unmodified gold (111), ordered monolayer of the phosphonic acid C6H7O3P (R-PO(OH)2 → RPO3* + H2, R = phenyl), 3.43 molecules per nm², 1 per cell / r2SCAN+rVV10 on rev-vdW-DF2 geometries (remark: this kind of calculation missed its lab check; such changes were mostly too negative; without the herringbone reconstruction) / work function shift relative to the uncoated surface -0.03 eV
3R-MoS$_2$, K$_\text{Mo}$ center / r2SCAN+rVV10 (remark: the spin is unsure) / number of unpaired electrons in the 0 charge state 1 / number of unpaired electrons in the -2 charge state 1 / number of unpaired electrons in the -3 charge state 0.0 / local magnetic moment on the K atom in charge state 0, within its PAW sphere 0.01 μ_B / local magnetic moment on the K atom in charge state -2, within its PAW sphere 0.02 μ_B
YAG (Y$_3$Al$_5$O$_{12}$), Pd$_\text{Y}$ center / r2SCAN with HSE06 band edges / no-phonon line energy for electron trapping by the defect in charge state 0 3.60 eV / relaxation energy E$_{rel}$ (electron capture, initial charge 0) 1.17 eV / mean energy of the phonons coupled to electron capture by a center of charge 0 68 meV / lower limit of the Huang-Rhys parameter for electron capture at q = 0 17.1 / classical barrier for electron capture by multiphonon emission at a center of charge 0 1.26 eV / spectral width of the emission at T = 300 K (e⁻ capture, initial q = 0) 0.72 eV
P substituting for Al at the coincidence interface of Al$_3$Sc(111) with N-terminated wurtzite AlN(000-1), substituting on the most open Al site, one solute atom per 1.16 nm², matched at 4:13 surface cells, rotated by 13.9°, AlN strained by 3.2% and 3.2% / r2SCAN (remark: not checked against measurements; an idealized interface, with no sites tried inside the AlN; the solute relaxes over 1 Å off that site) / segregation energy relative to a substitutional site in bulk Al$_3$Sc (negative = favorable segregation) -0.88 eV